Calculations on ZnYPd2 [P4/mmm] with hybrid DFT (HSE06) yield a calculated VBM–CBM gap of 0.00 eV.